* (100) CdHgSSe surface in Pmn2₁, 10.6 Å film: DFT-r2SCAN theoretical minimum direct band gap 1.369 eV
* (111) Na₂PdH₆ surface in Fm3̄m, 12.5 Å film: WC theoretical minimum direct band gap 3.245 eV
* (010) Rb₂Se₅ surface in C2/m, 12.7 Å film: DFT-r2SCAN theoretical minimum direct band gap 1.061 eV
* (010) MgBi₂O₄ surface in C2/m, 6.7 Å film: DFT-r2SCAN theoretical minimum direct band gap 2.678 eV
* (110) BeZnTe₂ surface in I4̄2d, 10.3 Å film: TM theoretical minimum direct band gap 2.179 eV
* (100) calcium carbonate-IIIb surface, 8.7 Å film: HISS theoretical minimum direct band gap 6.830 eV
* MgCd2STe2 in Cm, (010) surface, 8.8 Å film: DFT-HSE06 theoretical minimum direct band gap 2.748 eV
* (010) Cu₂CdIn₂Se₅ surface in Cm, 8.3 Å film: HSE12 theoretical minimum direct band gap 1.717 eV
* Sr2ZrO4 in Pbam, (010) surface, 15.3 Å film: DFT-HSE06 theoretical minimum direct band gap 4.178 eV
* (010) RbAgH₂Br₄ surface in I222, 8.1 Å film: DFT-HSE06 theoretical minimum direct band gap 4.630 eV
* (101) K₂SCl₄Br₂ surface in I4/m, 11.3 Å film: DFT-HSE06 theoretical minimum direct band gap 2.804 eV
* InSiS₃ in C2/m: r²SCAN+D3(BJ) theoretical minimum direct band gap 2.053 eV
* Li2BrI in I-42d, (110) surface, 10.7 Å film: HSEsol theoretical minimum direct band gap 5.493 eV
* (100) CsRb₄Br₅ surface in Immm, 9.8 Å film: vdW-DF-cx theoretical minimum direct band gap 3.592 eV
* SrS2 in C2/c: mTASK theoretical minimum direct band gap 2.588 eV
* LiBaAlF6 in P312, (11-20) surface, 7.7 Å film: DFT-HSE06 theoretical minimum direct band gap 7.811 eV
* (110) CdSn₃Te₄ surface in P4/mmm, 6.2 Å film: TASK theoretical minimum direct band gap 0.856 eV; vs experiment: CdSn3Te4 (rock salt, Fm-3m): optical gap = 0.8 eV (film, direct, optical transmittance)
* (001) monoclinic sodium hexafluoroscandate surface, 12.2 Å film: DFT-HSE06 theoretical minimum direct band gap 8.215 eV
* (010) Ga₅PAs₃Sb surface in Imm2, 6.1 Å film: DFT-HSE06 theoretical minimum direct band gap 1.070 eV
* CaHOAt in C2/m: DFT-HSE06 theoretical minimum direct band gap 3.625 eV
* Hf5SSe9 in Cm, sheet, 2 layers: HSE06+D3(BJ) theoretical minimum direct band gap 1.403 eV
* zirconium fluoride (ZrF₄) in P2₁/c: sX-LDA theoretical minimum direct band gap 8.128 eV
* (112̄0) InAl₃N₂As₂ surface in P3m1, 5.5 Å film: HSE12s theoretical minimum direct band gap 1.429 eV
* hafnium germanate (HfGeO₄) in P4̄2₁m, (100)-oriented surface, 11.6 Å film: rSCAN theoretical minimum direct band gap 3.675 eV
* (010) Pb₄SnSe₂Te₃ surface in C2/m, 4.4 Å film: HISS theoretical minimum direct band gap 1.906 eV
* (100) K₃BiO₄ surface in P1̄, 12.1 Å film: DFT-HSE06 theoretical minimum direct band gap 2.822 eV
* (100) SrO₃ surface in Aea2, 11.7 Å film: HSE12 theoretical minimum direct band gap 5.073 eV
* (101̄0) InGeO₃ surface in P3̄1m, 18.5 Å film: r²SCAN-L theoretical minimum direct band gap 1.514 eV
* Li2HOCl in P4mm: rVV10 theoretical minimum direct band gap 5.186 eV
* scandium sesquisulfide (Sc₂S₃) in P3̄m1, ultrathin sheet, 2 layers: evGW0@r²SCAN theoretical minimum direct band gap 4.516 eV; vs experiment: bulk Sc2S3 (Fddd): band gap = 2.8 eV
* InRhF₆ in C2/m, ultrathin sheet, 1 layer: HSE06+D3 theoretical minimum direct band gap 4.032 eV, direction-averaged hole mass mh (harmonic mean) 4.837 m₀
* (010) Y₃Sc₂AlN₆ surface in C2/m, 4.9 Å film: DFT-HSE06 theoretical minimum direct band gap 0.503 eV